| Compound | Space group | System | Method | Computed band gap [eV] | observed |
|---|---|---|---|---|---|
| TiMoN | P2_1/c | - | GGA-PBEsol | 0.00 | - |
| CdZnSn4O10 | Amm2 | +1% biaxial strain parallel to (010) | HSE06@PBE | 2.34 | - |
| wurtzite aluminum nitride | - | pressurized to 9 GPa | LDA | 4.41 | AlN (2H, P63mc) at ambient pressure: band gap 6.2 eV (direct) |
| Ga4TeSe3 | P-3m1 | P-3m1 order with 0% unlike pairs | r2SCAN+D3(BJ) | 1.09 | - |
| ScGaO3 | Cm | - | HSE03 | 4.39 | - |
| WVO4 | Cmmm | -1% uniaxial strain along [100] | GGA-PBEsol | 0.00 | - |
| W2Mo2S7Se | Pm | - | GLLB-SC | 1.22 | - |
| InGaO3 | Cm | - | HSEsol | 2.51 | InGaO3 (β-Ga2O3 type, C2/m): band gap 3.3 eV (approximate) |
| Ga4Al3As7 | Cm | +2.4% equibiaxial strain in (100), other strain components zero | HSE06@PBE | 1.45 | - |
| Ti3NbC4 | P-43m | - | LDA | 0.00 | - |
| Co5AgCu2 | Pm | -0.8% biaxial strain parallel to (100) | GGA-PBE | 0.00 | - |
| InB7N8 | P-6m2 | - | PBE+D3(BJ) | 0.00 | - |
| SnGeO4 | I4_1/a | - | GW (G0W0@PBE) | 2.41 | - |
| KIn2CP | P4mm | - | PBEsol+SOC | 0.00 | - |
| AgCuAl6 | P4/mmm | - | GGA-PBE | 0.00 | - |
| KNaF2 | R-3m | +6.75% shear strain between [11-20] and [0001] | HSE06@PBE | 8.32 | - |
| 1T-hafnium disulphide | - | -1% biaxial strain parallel to (0001) | HSE06@PBE | 1.65 | unstrained HfS2 (P-3m1): band gap 1.9 eV |
| Bi2ScAlO6 | P4/mmm | pressurized to 8 GPa | r²SCAN | 1.44 | - |
| TiW6 | Fmmm | -1.2% biaxial strain parallel to (001) | GGA-PBEsol | 0.00 | - |
| SnZnO2 | P4mm | pressurized to 6 GPa | rVV10 | 0.79 | - |
| cubic perovskite sodium magnesium fluoride | - | - | PBE+D3(BJ) | 6.06 | - |
| B3 aluminum arsenide | - | -1.5% biaxial strain parallel to (001) | GW (G0W0@PBE) | 1.95 | unstrained AlAs (zinc blende, F-43m): band gap 2.15 eV (300 K, indirect) |
| SrGa3 | Pm-3m | - | MS2 | 0.00 | - |
| W4Se7S | Cm | -3% biaxial strain parallel to (001) | PBE0@PBE | 1.70 | - |